[DFT (r2SCAN)] polar Pca2₁ phase of ZrO2 with 12.5 cat.% Ce, clamped to the polar phase's (001) plane at +2% biaxial strain, in its own lowest orientation, one quasi-random Zr28Ce4O64 cell (remark: not checked against measurements): shortest edge of the pseudocubic cell = 5.066 Å, middle edge of the pseudocubic cell = 5.226 Å, longest edge of the pseudocubic cell = 5.429 Å
[r2SCAN with HSE06 band edges] Ga7AlAs8 (space group F-43m), interstitial Fe, an ordered alloy (remark: a lower state may be missing): lowest stable charge = 0.00 e
[rev-vdW-DF2] Si-terminated CoSi2(111) with one Co atom 3.8 Å below the surface replaced by Pd: height of Pd above the clean surface's top atoms = -3.71 Å, displacement of Pd from the lattice site = 0.07 Å, distance from Pd to the nearest Si = 2.46 Å, Bader charge of Pd = -1.33 e, largest displacement of a host atom = 0.26 Å
[DFT (r2SCAN)] 4H-carborundum, Si_C-Si_C, 4H polytype, charge +1, Cs symmetry, local vibrational mode: the 3rd highest of 3, in a phonon gap (remark: its lab check passed, but had no case like this): isotope shift of the harmonic wavenumber (³⁰Si in place of ²⁸Si at the defect's Si) = -4.5 cm-1, isotope shift of the harmonic wavenumber (³⁰Si in place of ²⁸Si at a nearby Si) = -5.9 cm-1
[DFT (r2SCAN)] amorphous InGaZnO_x (In/Ga/Zn molar ratio 1/2/1), O atom (bonded to 2 Ga and 2 Zn; 3.81 Å from the defect) at interstitial H (charge -1; as a hydroxyl; nearest metals Zn at 2.3 Å, Zn at 2.4 Å, Ga at 2.6 Å, Zn at 2.8 Å and Ga at 3.1 Å) (remark: such values missed their lab check; a learned potential made the glass; metals trap two of the electrons, and in HSE06 such forms are almost never as stable as charge +1; the sign means little, as η is near 1): quadrupole coupling C_Q of ¹⁷O = 2.16 MHz, field-gradient asymmetry η = 0.96
[RPBE] one Pt adatom on the Ag(111) surface biaxially compressed by 3% (remark: not checked against measurements): hopping diffusion barrier in the easiest direction = 0.047 eV
[r2SCAN+rVV10] polar o-phase (Pca21) Hf0.5Zr0.5O2(001) with ZrN(110) top and bottom contacts shorted together, 8 cation planes thick, ordered alloy, rock-salt ZrN strained to fit the film, abrupt single-domain model, polarization counted from cubic fluorite, at the interface that the polarization points toward (remark: not checked against measurements; the electrode is strained by up to 6.4%; an electrode reconstructed; the film reconstructed here): distance from the film's outermost cations to the electrode's first plane = 1.99 Å, buckling of the electrode's first plane = 0.83 Å, Bader charge of the nearer half of the electrode = 0.03 e/nm², mean Bader charge of the film's outermost O = -1.37 e, greatest height of the film's O beyond its outermost cations = 0.68 Å
[G0W0@ωB97X-D3(BJ)//ωB97X-D3(BJ)] gaseous ICl3, name: iodine trichloride: binding energy of occupied level 1 (counted from the highest, with levels of like energy grouped) = 10.4 eV, binding energy of occupied level 2 (counted from the highest, with levels of like energy grouped) = 11.0 eV, binding energy of occupied level 3 (counted from the highest, with levels of like energy grouped) = 11.4 eV, binding energy of occupied level 4 (counted from the highest, with levels of like energy grouped) = 11.7 eV, binding energy of occupied level 5 (counted from the highest, with levels of like energy grouped) = 12.4 eV, binding energy of occupied level 6 (counted from the highest, with levels of like energy grouped) = 13.3 eV
[G0W0@ωB97X-D3(BJ)//ωB97X-D3(BJ)] gaseous PN, name: phosphorus mononitride (remark: not checked against measurements): binding energy of occupied level 4 (counted from the highest, with levels of like energy grouped) = 26.3 eV
[DD-RSH-CAM] tetragonal perovskite barium titanium oxide, substitutional K on the Ti site (remark: the perfect host is probably unstable at 0 K): transition level above valence band (+1/-3) = 1.54 eV, transition level below conduction band (+1/-3) = 2.78 eV
[HSE06 (partly with r2SCAN force constants) + T-matrix and Boltzmann transport] monoclinic ZrO2 (space group P21/c), vacancy on O's site, threefold O site, charge +2, no free-carrier scattering, 1e20 defects/cm³, axes a < b < c (remark: the same calculation in r2SCAN missed its lab check on dopants that give free carriers; the defect's scattering is probably a little low; the host's anharmonic force constants fit less well than usual; a lower structure may have been missed; this charge state may not be the stable one): lattice thermal conductivity at 300 K (along b) = 9.66 W/(m K)
[DFT (r2SCAN)] rutile titanium(IV) oxide (space group #136), Au_Ti, charge +1 (remark: such values missed their lab check, which had only other elements): initial-state Ti 2p binding-energy shift from the perfect crystal (mean over 2 atoms 3.0 Å from the defect's centre) = -0.04 eV
[B3LYP-D4/C-PCM] TS3 for Sn-O bond rupture in the SnO2 model cluster Sn(OH)2F-OSn(OH)3 by H2O2 in water, with the O-O bond of H2O2 unbroken, 3 further explicit waters, etchant at 1 mol/L, a path on which the metal first binds the new group; at this point: Sn-O breaks and H transfer: Sn-O distance (bond to the leaving group) = 3.317 Å, magnitude of the imaginary frequency = 60 cm-1
[binary-encounter-Bethe (BEB) theory on G0W0 levels//ωB97X-D3(BJ)] gaseous SiHF2, name: difluorosilyl radical (remark: not checked against measurements): total electron-impact ionization cross section at 10 eV = 0.00971 Å², total electron-impact ionization cross section at 12 eV = 0.162 Å², total electron-impact ionization cross section at 15 eV = 0.390 Å², total electron-impact ionization cross section at 20 eV = 1.23 Å², total electron-impact ionization cross section at 30 eV = 2.95 Å², total electron-impact ionization cross section at 50 eV = 4.59 Å²
[HSE06 + one-dimensional multiphonon theory] ordered Hf0.5Zr0.5O2 (space group #7), Si_Hf, net spin 0 μB at charge 0 and 1 μB at charge -1, in a metastable form at charge -1 (remark: it has rearranged away from the named sites; from an extrapolated curve; such values missed their lab check badly, and real capture can be far faster): direct multiphonon capture cross-section at 300 K (electron capture at charge 0) = 7.5e-16 cm², direct multiphonon capture cross-section at 150 K (electron capture at charge 0) = 3.7e-16 cm², direct multiphonon capture cross-section at 450 K (electron capture at charge 0) = 1.2e-15 cm², direct multiphonon capture coefficient at 300 K (electron capture at charge 0) = 6.5e-09 cm³/s, activation energy of the capture cross-section near 300 K (electron capture at charge 0) = 0.03 eV
[DFT (r2SCAN)] amorphous InGaZnO_x (In/Ga/Zn molar ratio 1/3/6), O atom (bonded to 1 In, 1 Ga and 1 Zn; 2.86 Å from the defect) at interstitial H (charge -1; as a hydroxyl; nearest metals Zn at 2.4 Å, In at 2.6 Å, Ga at 2.6 Å, Ga at 2.6 Å and Zn at 2.7 Å) (remark: such values missed their lab check; a learned potential made the glass; metals trap two of the electrons, and in HSE06 such forms are almost never as stable as charge +1): quadrupole coupling C_Q of ¹⁷O = 3.65 MHz, field-gradient asymmetry η = 0.61
[binary-encounter-Bethe (BEB) theory on G0W0 levels//ωB97X-D3(BJ)] gaseous OsS3, name: osmium trisulfide (remark: not checked against measurements): total electron-impact ionization cross section at 70 eV = 16.9 Å², total electron-impact ionization cross section at 100 eV = 15.9 Å², total electron-impact ionization cross section at 200 eV = 12.1 Å², total electron-impact ionization cross section at 500 eV = 6.87 Å², total electron-impact ionization cross section at 1000 eV = 4.10 Å²
[DFT (r2SCAN)] germanium vacancy close to the interface between SiO2 and Si0.5Ge0.5(001) strained to the Si lattice constant, 9.0 Å into the Si0.5Ge0.5 from interface 2, at a site bonded to 2 Ge + 2 Si (remark: one site in one model; shallow levels aren't counted; a nearby site is lower; a lower state of another sort isn't counted): stable charge with the Fermi level at the VBM of Si0.5Ge0.5 = -1 e, stable charge with the Fermi level at the CBM of Si0.5Ge0.5 = -2 e
[HSE06 ΔSCF on r2SCAN+rVV10 geometries] α-cristobalite SiO2(101) with 4.9 single silanols per nm², C atom (bonded to 3 H and Ga; one of 2 alike) of intact adsorbed GaMe2(OiPr), coverage 0.61 per nm² (remark: not checked against measurements): core-level C 1s binding-energy shift (relative to C bonded to 3 H and Ga in gaseous GaMe2(OiPr), a mean over 2 such atoms) = -0.64 eV
[harmonic transition-state theory on optB88-vdW//rev-vdW-DF2] SiH3CH3(ads) → SiH2CH3(ads) + H(ads) on Me-amd-precovered (3.2 nm⁻²) Co/Si-terminated CoSi(100), 1.56 nm² cell, Me-amd: N,N'-dimethylacetamidinate (remark: the same calculation in rev-vdW-DF2 missed its lab check on clean surfaces' barriers; the layer rearranges into a lower form than its reference; the layer has a lower arrangement that the search missed): log10 of the backward rate constant in s⁻¹ (300 °C, per site at unit coverages) = 4.9
[DFT (r2SCAN)] amorphous ternary oxide containing indium and zinc in a mole ratio of 2 to 1, Zn atom (bonded to 4 O; 2.94 Å from the defect) at an O vacancy holding two H (charge 0; as two H on metals; the missing O was bonded to 1 In and 2 Zn; nearest metals Zn at 2.0 Å, In at 2.1 Å, Zn at 2.3 Å, In at 3.4 Å and In at 3.4 Å) (remark: not checked against measurements; a learned potential made the glass; with the core hole its sign may differ): initial-state Zn 1s binding-energy shift (relative to its element's mean in the defect-free film) = 0.05 eV, initial-state Zn 1s binding-energy shift (relative to the same atom without the defect) = -0.30 eV
[transition-state theory on r2SCAN+rVV10] Ge(001)-(2×1):Cl, reaction Ge2H6(g) + Cl* → GeH3* + GeH3Cl(g) (exchange with a surface group; the two bonds swap partners) at a surface Sn atom next to Ge, 2.56 nm² cell (remark: not checked against measurements; other bonds change too): log10 of the rate of crossing the barrier in s⁻¹ (from the gas at 1 Torr, per free site, 300 °C) = -9.3, log10 of the rate of crossing the barrier in s⁻¹ (from the gas at 1 Torr, per free site, 400 °C) = -7.5, log10 of the rate of crossing the barrier in s⁻¹ (from the gas at 1 Torr, per free site, 500 °C) = -6.1, log10 of the rate constant of crossing the barrier in s⁻¹ (from the adsorbed state, 300 °C) = -0.1, log10 of the rate constant of crossing the barrier in s⁻¹ (from the adsorbed state, 400 °C) = 2.0, log10 of the rate constant of crossing the barrier in s⁻¹ (from the adsorbed state, 500 °C) = 3.6
[PBEsol on r2SCAN geometries] RuTi (space group #221), vacancy-mediated antimony diffusion, on Ti's site, paired with a vacancy of Ti (remark: the same calculation in r2SCAN missed its lab check): activation energy of diffusion at a fixed vacancy concentration = 2.51 eV
[r2SCAN on r2SCAN+rVV10 geometries] pristine Si0.5Ge0.5(100) with buckled dimers in a p(2×2) arrangement, surface Ge atom (bonded to Si and 2 Ge, and to Hf of the adsorbate; 0.2 Å below the adsorbate-free surface's top heavy atom) beside intact adsorbed HfCp(NMe2)3, coverage 0.82 per nm² (remark: one random arrangement of the alloy; partly dissociated, with a bond stretched by over 18%; at best metastable, as a reacted form is lower): Bader charge of Ge (ground state) = -0.17 e, Bader charge of Ge (with the core hole, counting its charge) = -0.48 e